Simulation summary

Task: estimate the r²SCAN-D4//ωB97X-D3(BJ) result for the gas-phase dissociation RuI2(CO)2 → RuI(CO)2 + I (remark: not checked against measurements).
Answer: 0 K bond dissociation energy 2.23 eV